DFT results

Task: estimate the r2SCAN0 result for RbCa$_{23}$Zr$_3$TaO$_{32}$ (No. 8).
Answer: calculated band gap 6.52 eV

Task: estimate the HSEsol result for Mg$_6$Cd$_2$InSe$_9$ (No. 1).
Answer: calculated band gap 0.97 eV